Calculated properties

## Y$_{2}$ZnBi$_{4}$ in P$\bar{4}$m2
r2SCAN+rVV10 results
G: 30.1 GPa
Young's modulus: 77.4 GPa
lateral contraction ratio ν: 0.29
ρ$_{calc}$: 9.13 g/cc
bulk modulus under hydrostatic loading: 59.1 GPa
universal elastic anisotropy (A$_{U}$): 0.43

## Mg$_{2}$Ir$_{2}$B in Immm
DFT-r2SCAN results
G: 52.6 GPa
Young's modulus: 141 GPa
lateral contraction ratio ν: 0.34
ρ$_{calc}$: 10.2 g/cc
bulk modulus under hydrostatic loading: 145 GPa
universal elastic anisotropy (A$_{U}$): 4.8

## CaPd$_{3}$P in P4/nmm
DFT-r2SCAN results
G: 41.5 GPa
Young's modulus: 111 GPa
lateral contraction ratio ν: 0.34
ρ$_{calc}$: 7.36 g/cc
bulk modulus under hydrostatic loading: 115 GPa
universal elastic anisotropy (A$_{U}$): 0.29

## CdZn$_{4}$Te$_{5}$ in P3m1
r2SCAN+rVV10 results
G: 21.3 GPa
Young's modulus: 55.9 GPa
lateral contraction ratio ν: 0.31
ρ$_{calc}$: 5.73 g/cc
bulk modulus under hydrostatic loading: 49.3 GPa
universal elastic anisotropy (A$_{U}$): 0.31

## praseodymium uranium sulfide (Pr2US5) in Pnma
DFT-r2SCAN results
G: 40.5 GPa
Young's modulus: 103 GPa
lateral contraction ratio ν: 0.27
ρ$_{calc}$: 6.07 g/cc
bulk modulus under hydrostatic loading: 75.2 GPa
universal elastic anisotropy (A$_{U}$): 0.09

## Sr$_{9}$As$_{4}$S$_{15}$ in R3m
r2SCAN+rVV10 results
G: 22.9 GPa
Young's modulus: 58.2 GPa
lateral contraction ratio ν: 0.27
ρ$_{calc}$: 3.63 g/cc
bulk modulus under hydrostatic loading: 42.1 GPa
universal elastic anisotropy (A$_{U}$): 0.25

## Ag$_{12}$Zn$_{3}$Sn in P4/mmm
DFT-r2SCAN results
G: 25.8 GPa
Young's modulus: 71.2 GPa
lateral contraction ratio ν: 0.38
ρ$_{calc}$: 9.79 g/cc
bulk modulus under hydrostatic loading: 99.6 GPa
universal elastic anisotropy (A$_{U}$): 2.2

## Hf$_{10}$Ga$_{6}$C in P$\bar{3}$1m
DFT-r2SCAN results
G: 83.1 GPa
Young's modulus: 207 GPa
lateral contraction ratio ν: 0.24
ρ$_{calc}$: 11.8 g/cc
bulk modulus under hydrostatic loading: 133 GPa
universal elastic anisotropy (A$_{U}$): 0.15

## SrCaCu$_{2}$F$_{8}$ in I$\bar{4}$
DFT-r2SCAN results
G: 27.8 GPa
Young's modulus: 74.2 GPa
lateral contraction ratio ν: 0.34
ρ$_{calc}$: 4.17 g/cc
bulk modulus under hydrostatic loading: 67.8 GPa
universal elastic anisotropy (A$_{U}$): 1.1

## HfAuZn$_{4}$ in P6/mmm
DFT-r2SCAN results
G: 44.3 GPa
Young's modulus: 118 GPa
lateral contraction ratio ν: 0.34
ρ$_{calc}$: 11.2 g/cc
bulk modulus under hydrostatic loading: 120 GPa
universal elastic anisotropy (A$_{U}$): 1.2

## Zr2CoCuZn intermetallic in P2_1/m
DFT-r2SCAN results
G: 39.6 GPa
Young's modulus: 107 GPa
lateral contraction ratio ν: 0.35
ρ$_{calc}$: 7.57 g/cc
bulk modulus under hydrostatic loading: 115 GPa
universal elastic anisotropy (A$_{U}$): 2.2

## Sr$_{4}$As$_{2}$Te in Fd$\bar{3}$m
r2SCAN+rVV10 results
G: 6.1 GPa
Young's modulus: 17.1 GPa
lateral contraction ratio ν: 0.41
ρ$_{calc}$: 3.63 g/cc
bulk modulus under hydrostatic loading: 30.6 GPa
universal elastic anisotropy (A$_{U}$): 3.5